Calculations on intermetallic Ru₂Ag in P6̄m2 with PBEsol yield an enthalpy of formation of 0.32 eV per atom.
Calculations on intermetallic CrPb₄ in Im3̄m with HISS (remark: not the ground state) yield a mean density of states in a window of roughly ±0.2 eV centred on EF of 0.468 states/eV per atom, an electron spin polarization in an energy window around EF of 23.78 % and a maximum local spin moment of 4.112 μ_B.
Calculations on TiMoGeC3 in P3m1 (on the lattice of TiMoSiC3) with HSE06 yield a calculated electronic band gap of 0.00 eV.
Calculations on PbLaAuSeTe₂ in Cmcm with TASK yield a calculated direct band gap of 1.363 eV.
With PBEsol, we obtain for BeCN₂ in I4̄m2 (uniaxially strained by +1% along [001]) a strain energy per atom of 0.949 meV per atom and a uniaxial stress (+ tensile, − compressive) of 4.059 GPa.
With PBEsol, we obtain for intermetallic TaNiCo in P6₃/mmc an elastic stiffness c33 of 444.0 GPa, an elastic stiffness c44 of 33.87 GPa, a Voigt-Reuss-Hill Poisson ratio ν_VRH of 0.403, a polycrystalline longitudinal sound velocity of 4.885 km s⁻¹, a vt (polycrystal) of 1.969 km s⁻¹ and a ΘD (elastic) of 285.5 K.
Calculations on CdMg2Cu2 in I4/mmm with r2SCAN (remark: without LO-TO splitting) yield a top zone-centre optical mode of 349 cm^-1.
With r2SCAN, we obtain for tungsten molybdenum silicide (W₂MoSi) in P4₂/mmc a mean atomic volume of 14.7 Å3/atom.
Calculations on Cu2CdGeS2Se2 in C2 with PBEsol (remark: doubtful: the gap is so narrow that the bands may be crossed or inverted) yield a calculated electronic band gap of 0.06 eV.
With r2SCAN, we obtain for intermetallic Hf₂GaBi₃ in P4̄m2 (at 3 GPa) a mean density of states in a window of roughly ±0.2 eV centred on EF of 0.406 states/eV per atom.
Calculations on intermetallic Cu₆MgAl in P6̄m2 (lattice parameters set to Cu₆ZnAl values) with HISS yield a mean density of states in a window of roughly ±0.2 eV centred on EF of 0.241 states/eV per atom.
Calculations on ordered InP₀.₈As₀.₂ in R3m with r2SCAN yield a ρ_calc of 4.882 g/cm^3, an average nearest-neighbour interatomic distance of 2.565 angstrom, a lattice parameter along the a axis of 4.205 angstrom, a cell length c of 51.51 angstrom and a mean distance d_avg of the 4 nearest atoms from the In site of 2.575 angstrom.